the reaction MoCp2Cl2* + B* → MoCp2Cl* + BCl* on Mo(110) was studied in rev-vdW-DF2 (remark: the barrier may be far too high, as the path may not begin at the reactant's lowest pose), where its Mo-Cl bond length in the transition state (breaking bond) equals 3.62 Å, its length of the forming Cl-B bond in the transition state equals 2.37 Å, its modulus of the imaginary harmonic frequency of the transition structure on a rigid slab equals 151 cm-1, its Bader charge on the adsorbate in the transition state (net) equals -2.04 e and its zero-point vibrational energy correction to the forward reaction barrier equals 0.01 eV. Within HSE06 ΔSCF on r²SCAN geometries, P on Hf's site in monoclinic HfO2 in P21/c (charge -1, atom: O with 1 P at 1.65 Å and 2 Hf at 2.12 to 2.24 Å, 1.6 Å from the defect) (remark: such values missed their lab check) is found to have an O 1s BE shift referenced to the same crystallographic site in the pristine host of 0.89 eV and an O 1s core-level shift with respect to the site-averaged pristine bulk value of 0.63 eV. Within PBE0-D3(BJ)//ωB97X-D3(BJ), the gas-phase dissociative ionization e⁻ + GeMe3(NH2) → GeMe3⁺ + NH2 + 2 e⁻ (remark: not checked against measurements) is found to have a 0 K thermochemical limit for the reaction of 9.93 eV. C_S point defect in suspended monolayer 2H-WS2 was studied in rev-vdW-DF2 (remark: not checked against measurements), where its formation energy when neutral (from graphite and α-S) equals 3.65 eV.